Simulation summary

Within DFT (r2SCAN), interstitial H near the interfaces of SiO2 on 4H-SiC(0001) and (000-1) (4.6 Å into the 4H-SiC from interface 1, the Si face, (0001), of 4H-SiC against SiO2, bonded to 1 C + 1 Si at charge +1, bonded to 3 Si at charge -1) (remark: one site in one model; a metastable level in HSE06; its depth differs with its charge; the same calculation in HSE06 missed its lab check) is found to have a (0/-1) charge transition level above the VBM of 4H-SiC of 0.92 eV.